DFT results

DFT-HSE06 predicts that a neutral S vacancy defect (VS) (next to 1 Hg and 3 Zn) in Mg2HgZnS4 (P3m1) (32-atom supercell, elemental reference states) (remark: doubtful: it includes the strain energy of another functional's geometry) has an E_f of 2.4 eV.
r²SCAN+SOC gives a neutral Pd-on-La antisite defect (PdLa) in La2RuPd (Fm-3m) (32-atom supercell, elemental reference states) an E_f of 1.9 eV.
DFT (LDA) gives a neutral Al-on-Hf antisite defect (AlHf) in YHfNi2Al4 (Amm2) (32-atom supercell, elemental reference states) (remark: doubtful: it includes the strain energy of another functional's geometry) an E_f of 1.1 eV.
DFT-HSE06 predicts that a neutral Bi-on-Hf antisite defect (BiHf) in HfTiBi (Pnma) (24-atom supercell, elemental reference states) (remark: doubtful: it includes the strain energy of another functional's geometry) has an E_f of 2.3 eV.
PET-MAD-S 1.6 (machine-learned potential) gives a neutral Cu vacancy in Y3Cu2Ga7 (C2/m) (36-atom cell, from the pure elements) an E_f of 0.3 eV.
SevenNet-l3i5 (machine-learned potential) gives a neutral Pt interstitial (Pt_i) in LaPt3Cu2 (P6/mmm) (36-atom supercell, elemental reference states) an E_f of 1.0 eV.
rev-vdW-DF2 predicts that a neutral Kr interstitial defect (Kr_i) in CsPdO6I (P312) (27-atom supercell, elemental reference states) (remark: doubtful: it includes the strain energy of another functional's geometry) has an E_f of 0.9 eV.
rMS-RPBEl predicts that a neutral In-on-Au antisite (next to 1 Au, 1 In and 6 Sn) in Au2InSn3 (P-6m2) (36-atom cell, from the pure elements) (remark: doubtful: it includes the strain energy of another functional's geometry) has an E_f of 0.6 eV.
DFT-PBEsol predicts that a neutral Ga vacancy defect (VGa) (site 3 of 4) in La2NiGa10 (I4/mmm) (26-atom supercell, elemental reference states) has an E_f of 0.7 eV.
SevenNet-l3i5+D3(BJ) (machine-learned potential) gives a neutral P vacancy (site 2 of 2) in InAl5P2As4 (P3m1) (48-atom cell, from the pure elements) an E_f of 3.8 eV.
DFT-HSE06 gives a neutral Sb vacancy defect (VSb) (8-fold site) in Ba7Sb4O (C2/m) (36-atom supercell, elemental reference states) (remark: doubtful: it includes the strain energy of another functional's geometry) an E_f of 3.8 eV.
DFT-PBEsol gives a neutral Ag-on-Sn antisite defect (AgSn) (site 1 of 2) in AgSn4Sb5 (I4/mmm) (50-atom supercell, elemental reference states) an E_f of 0.5 eV.
DFT-r2SCAN predicts that a neutral vanadium vacancy defect (Va_V) in TaVO5 (P4/nmm) (28-atom supercell, elemental reference states) (remark: doubtful: it includes the strain energy of another functional's geometry) has an E_f of 16.7 eV.
DFT-HSE06 gives a neutral La vacancy in SrLa2Rh9 (R-3m) (36-atom cell, from the pure elements) (remark: doubtful: it includes the strain energy of another functional's geometry) an E_f of 4.7 eV.
DFT-HSE06 predicts that a neutral Se vacancy defect (VSe) in LaYSeS (R3m) (28-atom supercell, elemental reference states) (remark: doubtful: it includes the strain energy of another functional's geometry) has an E_f of 4.5 eV.
AM05 predicts that a neutral Ta vacancy defect (VTa) (6-fold site) in Ta3Si2 (P4/mbm) (supercell of 30 atoms, under silicon-rich conditions) (remark: doubtful: it includes the strain energy of another functional's geometry) has an E_f of 1.2 eV.
DFT-HSE06 predicts that a neutral Cd vacancy defect (VCd) (site 5 of 6) in Cd8S7Se (Pmm2) (32-atom supercell, elemental reference states) (remark: doubtful: it includes the strain energy of another functional's geometry) has an E_f of 4.8 eV.
r²SCAN+D3(BJ) gives a neutral P vacancy (site 3 of 3) in AsP3 (R3m) (64-atom cell, As-rich) (remark: doubtful: it includes the strain energy of another functional's geometry) an E_f of 1.2 eV.
DFT-PBEsol predicts that a neutral Ag vacancy defect (VAg) (site 1 of 3) in Ag5Al (Cmmm) (supercell of 36 atoms, under silver-rich conditions) has an E_f of 0.8 eV.
r²SCAN+D3(BJ) gives a neutral Mo vacancy defect (VMo) in WMoS3Se (Cm) (36-atom supercell, elemental reference states) an E_f of 6.8 eV.
DFT-r2SCAN predicts that a neutral Fe-on-Al antisite defect (FeAl) in MnFeAl2 (Fm-3m) (32-atom supercell, elemental reference states) has an E_f of -0.1 eV.
r²SCAN+SOC predicts that a neutral C interstitial defect (C_i) in Ti5Ru6Al (Immm) (24-atom supercell, elemental reference states) (remark: doubtful: it includes the strain energy of another functional's geometry) has an E_f of 1.9 eV.
optB88-vdW predicts that a neutral Br vacancy defect (VBr) (site 1 of 4) in TcBr3 (Pmmn) (supercell of 32 atoms, under bromine-rich conditions) has an E_f of 2.7 eV.
r²SCAN+rVV10 gives a neutral H interstitial defect (H_i) in Nb4VN5 (P-6m2) (40-atom supercell, elemental reference states) an E_f of 0.7 eV.